DFT results

compound & system & method & remark & average phonon-defect relaxation rate 1/τ at 2 THz, force-constant change only [ns⁻¹] & average phonon-defect relaxation rate 1/τ at 3 THz, force-constant change only [ns⁻¹] & average phonon-defect relaxation rate 1/τ at 4 THz, force-constant change only [ns⁻¹] & average phonon-defect relaxation rate 1/τ at 6 THz, force-constant change only [ns⁻¹] & average phonon-defect relaxation rate 1/τ at 8 THz, force-constant change only [ns⁻¹] & average phonon-defect relaxation rate 1/τ at 12 THz, force-constant change only [ns⁻¹] \\
\hline
3C-SiC & point defect Au(C), charge state +3, free-carrier scattering neglected, defect concentration 1 × 10²⁰ cm⁻³ & PBEsol (partly with r2SCAN force constants) + T-matrix and Boltzmann transport & the same calculation in r2SCAN missed its lab check on dopants that give free carriers; the defect's scattering is probably a little low; from a small supercell, whose images affect the defect strongly & 0.25 & 1.6 & 12 & 90 & 120 & 99 \\